Calculations on trigonal Nb4Mn6SiGe (P-3m1, no. 164) with PBEsol yield an energy of mixing from Nb2Mn3Ge and Nb2Mn3Si in the P63/mmc structure of 0.213 meV/atom, a Poisson's ratio (Hill average) of 0.312, a longitudinal speed of sound in a polycrystal of 6.623 km/s, a transverse speed of sound in a polycrystal of 3.465 km/s and an elastic Debye temperature of 488.9 K.